breakup of free Ru(CO)₃(PF₃)⁺ into the PF₃⁺ fragment ion and its neutral partner Ru(CO)₃ | ωB97M-V//ωB97X-D3(BJ) (remark: not checked against measurements) | dissociation energy at 0 K 5.83 eV
gas-phase dissociation AlCl(OSiMe3)⁺ (rearranged) → Al(OSiMe3)⁺ + Cl | ωB97M-V//ωB97X-D3(BJ) (remark: not checked against measurements) | dissociation energy at 0 K 4.86 eV
the gas-phase dissociation iPr-fmd⁺ (rearranged) → (CH3)2CHNCNCH(CH3)2⁺ + H, parent molecule: the neutral radical of the N,N'-diisopropylformamidinato ligand | ωB97M-V//ωB97X-D3(BJ) (remark: not checked against measurements) | dissociation energy at 0 K 4.16 eV
gas-phase dissociation Sn(O)Me⁻ → SnMe + O⁻ | ωB97M-V//ωB97X-D3(BJ) (remark: not checked against measurements) | dissociation energy at 0 K 4.37 eV
the gas-phase dissociation SMe⁻ → H2CS⁻ + H, parent molecule: methanethiyl radical | ωB97M-V//ωB97X-D3(BJ) (remark: not checked against measurements) | dissociation energy at 0 K 3.50 eV
NiHI⁻(g) → NiI⁻(g) + H(g) | ωB97M-V//ωB97X-D3(BJ) (remark: not checked against measurements; a ground state's spin is unsure) | dissociation energy at 0 K 3.50 eV
gas-phase dissociation PtMe⁺ → Pt⁺ + CH3 | ωB97M-V//ωB97X-D3(BJ) (remark: not checked against measurements; spin-contaminated; lacks the spin-orbit correction) | dissociation energy at 0 K 2.94 eV
gas-phase dissociation HfCp(NH2)⁺ → HfCp⁺ + NH2 | ωB97M-V//ωB97X-D3(BJ) (remark: not checked against measurements; a ground state's spin is unsure; spin-contaminated) | dissociation energy at 0 K 4.48 eV
FeH(CO)⁻(g) → Fe(CO)⁻(g) + H(g) | ωB97M-V//ωB97X-D3(BJ) (remark: not checked against measurements; spin-contaminated) | dissociation energy at 0 K 3.15 eV
gas-phase dissociation MoO2(Me-amd)2⁻ (rearranged) → MoO2(Me-amd)⁻ + Me-amd, Me-amd: N,N'-dimethylacetamidinato | ωB97M-V//ωB97X-D3(BJ) (remark: not checked against measurements) | dissociation energy at 0 K 2.61 eV
dissociation of CFCl₂⁻ into CFCl and Cl⁻ in the gas phase | ωB97M-V//ωB97X-D3(BJ) (remark: not checked against measurements) | dissociation energy at 0 K 0.96 eV
gas-phase dissociation AuMe(CO)⁺ → Au(CO)⁺ + CH3 | ωB97M-V//ωB97X-D3(BJ) (remark: not checked against measurements) | dissociation energy at 0 K 1.69 eV
the gas-phase dissociation Ir(thd)(CO)⁺ → Ir(CO) + thd⁺ (rearranged), thd: 2,2,6,6-tetramethyl-3,5-heptanedionato | ωB97M-V//ωB97X-D3(BJ) (remark: not checked against measurements) | dissociation energy at 0 K 2.48 eV
the gas-phase dissociation YH2(NH2)⁻ → YH2 + NH2⁻ | ωB97M-V//ωB97X-D3(BJ) (remark: not checked against measurements) | dissociation energy at 0 K 4.21 eV
the gas-phase dissociation MePO3H2⁺ → CH2P(O)(OH)2⁺ (rearranged) + H, parent molecule: methylphosphonic acid | ωB97M-V//ωB97X-D3(BJ) (remark: not checked against measurements) | dissociation energy at 0 K 2.43 eV
the gas-phase dissociation RuF(NH2)⁺ → Ru(NH2) + F⁺ | ωB97M-V//ωB97X-D3(BJ) (remark: not checked against measurements) | dissociation energy at 0 K 13.66 eV